Simulation summary

Within GGA-PBEsol, the titanium monosilicide (110) surface in Fm-3m (8.9 Å thick) is found to have a mean nearest-neighbour (NN) spacing of 2.486 Å, a film thickness measured between the outermost atomic centers of 7.558 Å and a closest atom–atom distance of 2.429 Å. The (010) surface of GaAl3As4 in Cm (8.0 Å film) was studied in DFT-LDA, where its mean nearest-neighbour (NN) spacing equals 2.410 Å, its film thickness measured between the outermost atomic centers equals 6.439 Å and its closest atom–atom distance equals 2.382 Å.